Computed values

[DFT (r2SCAN)] V2AlC (P63/mmc), MAX-phase structure, in tension along [10-10], other stresses relaxed (remark: not checked against measurements): engineering tensile strain at peak stress = 27.5 %
[RPBE] PtAl2 (platinum dialuminide) (Fm-3m, #225), fluorite structure, uniaxial tension along [210], all other stress components relaxed (remark: not checked against measurements; in r2SCAN an instability sets in before the peak): engineering tensile strain at peak stress = 32.5 %
[DFT (PBEsol)] CoSi (cobalt monosilicide) (P2_13, #198), B20 structure, uniaxial tension along [111] (remark: not checked against measurements): engineering tensile strain at peak stress = 25 %